Computed values

- gallium nitride, defect pair of an As atom occupying a N lattice site and a Mg atom occupying a Ga lattice site, charge 0, spin 1/2, about C3v symmetry, nucleus: Ga with 3 N at 1.92 to 1.94 Å and 1 As at 2.29 Å, 2.29 Å from the atom with the most spin, mean of 3 alike: PBEsol on HSE06 geometries (remark: the isotropic part lacks core polarization) ⁶⁹Ga isotropic hyperfine coupling -23.5 MHz, axial hyperfine coupling constant b of ⁶⁹Ga (with A∥ = a + 2b) 4.33 MHz
- beta-Ga2O3 (C2/m), W on Ga's site, charge +1, spin 1, on the Ga site with 6 O at a mean 2.00 Å, about C1 symmetry, nucleus: Ga with 6 O at 1.92 to 2.08 Å, 3.1 Å from the atom with the most spin: r²SCAN on HSE06 geometries (remark: the isotropic part lacks core polarization; in a test radical the isotropic part was over 25% off the all-electron value) ⁶⁹Ga isotropic hyperfine coupling 136 MHz, axial hyperfine coupling constant b of ⁶⁹Ga (with A∥ = a + 2b) 1.74 MHz